DFT results

With r²SCAN, we obtain for Hf on the Bi site in BiMnSe₂I in C2/m, monoclinic (1/6 substitution) (remark: not the ground state) a net spin magnetic moment per cell of 29 μB and a highest spin magnetic moment among all atomic sites of 4.601 μB. Calculations on Ga on the Zn site (site 1 of 2) in ordered Mg₀.₂₅Hg₀.₂₅Zn₀.₅Te in I-4, tetragonal (1/8 substitution) with r2SCAN+rVV10 (remark: doubtful) yield a net spin magnetic moment per cell of 0.209 μB and a highest spin magnetic moment among all atomic sites of 0.037 μB.